Compound	Space group	Case	Theory	Computed E_gap [eV]
CdHgMgTe3	I4mm	at 1 GPa	BEEF-vdW	0.0